First-principles data

WCl2Br2 (space group Immm), neutral W-on-Br antisite (site 1 of 2), 30-atom cell | DFT (r2SCAN) | calculated energy gap between occupied and unoccupied states 0.050 eV
trigonal Ti2TaW2N5 (space group P3m1, No. 156), neutral W_Ti (site 1 of 2), 40 atoms per supercell | hybrid DFT (HSE06) | DOS near EF (about ±0.4 eV) 0.295 states/eV per atom
tetragonal CsRbRuCl4Br2 (space group I-4m2, No. 119) | PBEsol+SOC | DOS near EF (about ±0.4 eV) 0.451 states/eV per atom | largest single-site spin moment (m_max) 1.363 Bohr magnetons | highest atom-resolved orbital moment mL in absolute value 0.225 Bohr magnetons | mixing energy relative to Rb2RuCl4Br2 and Cs2RuCl4Br2 in the I4/mmm structure 1.996 meV/atom
orthorhombic In7NP3As3 (space group Imm2, No. 44) | DFT (PBEsol) | lattice parameter along the a axis 4.143 Å | b lattice parameter 4.145 Å | cell parameter along the c axis 40.43 Å
Hf2N2Se (space group Immm), P substituting for Se, 1 in 5 | HISS (remark: doubtful) | calculated largest Eg near the Fermi energy 1.673 eV
YScAu2Ga2, (11-20) film, ca. 9 Å thick, outermost gold exchanged for mercury | rev-vdW-DF2 | vacuum work function 4.59 eV
hexagonal Sc3C2Sb (space group P63/mmc, No. 194) | HISS (remark: doubtful: the average over energy may be far from the value at the Fermi level itself, and can even change the other way) | DOS near EF (about ±0.4 eV) 0.412 states/eV per atom
Co2Cu2Al (space group I4/mmm), (001) surface, 14.2 Å film | DFT (r2SCAN) | DOS near EF (about ±0.2 eV) 0.662 states/eV per atom | spin polarization near the Fermi level -49.20 % | largest single-site spin moment (m_max) 1.308 Bohr magnetons